DFT results

Formula; Space group; Theory; Result
Ra(OH)Cl; Pnma; r2SCAN; "effective hole mass parallel to b 3.3 m_0; m*h,∥c 3.5 m_0; a-axis hole effective mass 5.9 m_0"
Ga₂Ni₂Sr; Fddd, No. 70; r2SCAN; formation energy per atom -0.4 eV/atom
Nb₄TiGe₃; I4/mcm, No. 140; r2SCAN; "shear modulus of elasticity 93.0 GPa; elastic modulus 239 GPa; ν 0.28; calculated density 8.07 g cm⁻³; modulus of hydrostatic compression 182 GPa; A^U 0.28"
Ga₄Cu₅Ca₂; Fmmm, No. 69; r2SCAN; "plasma frequency 4.19 eV; root-mean-square Fermi velocity 5.68 ×10⁵ m/s; ρ·λ 17.2 ×10⁻¹⁶ Ω m²; plasma frequency along the direction where it is lowest 4.07 eV; maximum Drude plasma frequency 4.36 eV; resistivity–mean free path product along the best axis 15.2 ×10⁻¹⁶ Ω m²"
RuHg₂F₆; C2/m, No. 12; r²SCAN+rVV10; maximum sphere-projected spin moment 1.46 Bohr magnetons
CuRe₂N₄H₁₂O₈; P1̄, No. 2; r²SCAN+U+rVV10; "average QTAIM charge of Cu 1.14 e; average QTAIM charge of Re 2.92 e; average QTAIM charge of O -0.95 e; average QTAIM charge of N -1.16 e; average QTAIM charge of H 0.44 e"
Sr3Pd2Bi3; Cmcm; r²SCAN+rVV10; "unscreened Drude ħω_p 2.47 eV; minimum unscreened ħω_p over polarizations 2.09 eV; lowest bulk plasmon energy 11.92 eV; total solar absorptance of an opaque surface 57 %; T_lum (film thickness 10 nm) 38 %; hyperbolic bandwidth 0.00 eV"
CrCuP₂S₆; P2₁/c, No. 14; r²SCAN+rVV10; conduction-band effective mass 7.90 m_0
ScYTe₂; P3̄m1, No. 164; r²SCAN+rVV10; "EFG Vzz (Y) -5.42 ×10²¹ V/m²; Y-site field-gradient asymmetry parameter 0.00; EFG Vzz (Sc) -2.88 ×10²¹ V/m²; Sc-site field-gradient asymmetry parameter 0.00; absolute value of eQV_zz/h at the scandium nucleus 15.3 MHz; highest pure quadrupole resonance frequency of scandium 3.29 MHz"
PtCr₄Mo; F4̄3m, No. 216; r2SCAN; "EFG Vzz (Mo) -0.57 ×10²¹ V/m²; Mo-site field-gradient asymmetry parameter 0.00; absolute value of eQV_zz/h at the molybdenum nucleus 0.305 MHz; highest pure quadrupole resonance frequency of molybdenum 0.091 MHz; EFG Vzz (Cr) -3.02 ×10²¹ V/m²; Cr-site field-gradient asymmetry parameter 0.18"
C12H7LaN2O7; Cc; r²SCAN+rVV10; elastic modulus c46 2.9 GPa
CrNi9Cu2; P4/mmm; r2SCAN; formation energy per atom 0.0 eV/atom